DFT results

orthorhombic FrBHBr$_{3}$ [No. 62] / DD-r2SCANH with spin-orbit coupling / calculated band gap: 7.49 eV
triclinic RbICl [No. 2] / GGA-PBE / calculated band gap: 2.23 eV